## gas-phase ligand-exchange reaction IrH3F3 + BH3 → IrH4F2 + BH2F
ωB97X-D3(BJ) results
remark: a species has a lower, rearranged form
Ir-H distance (new bond in the first product): 1.64 Å
Ir-H Mayer bond order (new bond in the first product): 0.79
Hirshfeld charge on the Ir in the first product: 0.41 e